* ordered Si0.25Ge0.75S2 [P1]: rVV10 (remark: doubtful) directionally averaged hole effective mass (harmonic mean) 1.414 mₑ
* YInSe3 (yttrium indium selenide) [Pnma]: r²SCAN directionally averaged hole effective mass (harmonic mean) 0.456 mₑ
* CaPtWO6 (calcium platinum tungsten oxide) [P312]: r²SCAN directionally averaged hole effective mass (harmonic mean) 2.030 mₑ
* AgBrHI [Pm]: PBEsol (remark: doubtful) directionally averaged hole effective mass (harmonic mean) 0.570 mₑ
* MgPb2SSe2 [Cmc21]: HLE17 directionally averaged hole effective mass (harmonic mean) 0.426 mₑ
* MgHgTe2 [Pmn21]: LDA directionally averaged hole effective mass (harmonic mean) 0.077 mₑ, isotropic shear modulus μ (Hill approximation) 13.96 GPa, modulus of elasticity (Hill average) 37.41 GPa, ν_VRH 0.340, vL (polycrystal) 2.946 km/s
* ordered GeS0.8Se0.2 [R-3m]: HISS+SOC (remark: doubtful) directionally averaged hole effective mass (harmonic mean) 0.046 mₑ
* Cd2InAl3O8 [R-3m]: r²SCAN directionally averaged hole effective mass (harmonic mean) 1.763 mₑ